First-principles data

formula	space group	case	method	remark	electron affinity [eV]	experimental value
tungsten aluminum nitride (WAlN$_2$)	No. 156	(11$\bar{2}$0) facet, 5.9 Å film	DFT-PBE	-	3.36	-
lithium scandium bismuth sulfide (Li$_2$ScBiS$_4$)	No. 12	(010) facet, 9.5 Å film	SCAN	-	3.98	-
hafnium zirconium oxide (HfZrO$_4$)	No. 113	(001) facet, 6.4 Å film	HSE06@PBE	-	1.65	-
Bi$_2$Te$_2$Se	No. 166	two-dimensional structure, 2 layers	PBE+D3	-	4.57	-
lead tin bromide (PbSnBr$_4$)	-	two-dimensional structure	DFT-PBE	-	4.32	-
InGa2As3	Imm2	(010) surface, 6.2 Å film	PBE+D3	-	4.72	-
(001) monoclinic Ag$_2$CO$_3$ surface	-	9.8 Å film	DFT-PBEsol	-	4.98	-
Pt4SSe7	Pm	sheet, 2 layers	PBE+D3(BJ)	doubtful	4.49	-
Bi$_2$Sb$_2$Se$_3$Te$_3$	No. 8	two-dimensional structure, 2 layers	HSE06@PBE	doubtful	4.74	-
(001) orthorhombic SrSnO$_3$ surface	No. 62	11.6 Å film	PBEsol+D3(BJ)	-	4.73	-
In2S3	R-3c	(0001) surface, 8.8 Å film	rSCAN	-	5.08	-
Sc$_2$Ge$_2$S$_5$	-	two-dimensional structure	DFT-PBEsol	-	5.07	-
tin oxide (SnO)	No. 31	two-dimensional structure, 3 layers	rev-vdW-DF2	-	3.36	SnO (P4/nmm): electron affinity 3.8 eV (printed film about 4 nm thick, UPS)
(010) Zn$_4$S$_2$SeTe surface	No. 8	6.1 Å film	DFT (LDA)	-	3.82	-
(11$\bar{2}$0) Sn$_2$GeSi surface	No. 156	4.3 Å film, hydrogen-capped	DFT-PBE	-	3.15	-
(110) SiCO$_4$ surface	No. 20	13.3 Å film	PBE+D3(BJ)	-	5.27	-
Sn$_3$GeO$_4$	No. 107	two-dimensional structure, 1 layer	HSE06@PBE	-	2.35	-
MoS2	-	sheet	DFT-PBEsol	-	4.16	-
zinc-blende GaBi	F-43m	(110) surface, 4.6 Å film	WC	-	3.56	-
(001) theta-Al$_2$O$_3$ surface	-	10.9 Å film	SCAN	-	3.50	Al2O3 (phase not stated): electron affinity 1 eV
(100) LaSi$_2$NbO$_8$ surface	No. 119	3.4 Å film	DFT-PBEsol	-	5.40	-
CsCNS	Pnma	(100) surface, 12.3 Å film	DFT (r2SCAN)	-	0.93	-
(10$\bar{1}$0) wurtzite CdSe surface	No. 186	7.6 Å film	hybrid DFT (HSE06)	-	4.05	CdSe (wurtzite, P63mc): electron affinity 4.95 eV (300 K)
gallium aluminum oxide (GaAlO$_3$)	No. 148	(0001) facet, 4.5 Å film	PBE0@PBE	-	2.40	-